According to r2SCAN+rVV10, ZnRb3Cl6 (Cmc2_1) has a mean Bader basin volume V_Bader of Rb of 28.6 Å^3, a mean Bader basin volume V_Bader of Zn of 11.9 Å^3 and a mean Bader basin volume V_Bader of Cl of 34.6 Å^3.